r2SCAN predicts that Be1 Cu1 [Pm-3m] (under uniaxial tension along [111], all other stress components relaxed) (remark: past the first instability in r2SCAN) has a distance between the Cu-Be neighbours that the load stretches most (at 12.5% tensile strain) of 2.603 Å, a distance between the Cu-Be neighbours that the load stretches most (at 15% tensile strain) of 2.661 Å, a distance between the Cu-Be neighbours that the load stretches most (at 17.5% tensile strain) of 2.719 Å, a distance between the Cu-Be neighbours that the load stretches most (at 20% tensile strain) of 2.777 Å, a distance between the Cu-Be neighbours that the load stretches most (at 22.5% tensile strain) of 2.834 Å and a distance between the Cu-Be neighbours that the load stretches most (at 25% tensile strain) of 2.892 Å.